Crystal  System  Functional  Remark  Result
(Ca, Nb)-codoped t-HfO2 (P42/nmc) with dopants on 6.25% and 12.5% of cation sites, respectively  zero external stress, random alloy modelled by one Hf26Nb4Ca2O64 SQS  r2SCAN meta-GGA  the same calculation in r2SCAN+rVV10 missed its lab check; the tetragonal cell is distorted, and is tetragonal only on average; the cell is held, and may deform if free  mean static relative permittivity at constant strain 46.0; ε_min^S (static, smallest principal value) 18.2; intermediate principal value of the clamped static dielectric tensor 47.6; largest principal low-frequency dielectric constant, clamped (fixed strain) 72.2
V_Si near the interface of SiO2 on the polar faces of 4H-SiC  0.7 Å into the 4H-SiC from its (0001) silicon-face interface with SiO2 (interface 1)  HSE06 hybrid DFT  one site in one model; shallow levels aren't counted; the defect moves or rebonds away from this site; includes a wider rearrangement of the stack  favored charge state with the Fermi energy at the 4H-SiC VBM 2 e; stable defect charge in the n-type limit (E_F = E_CBM) of 4H-SiC -3 e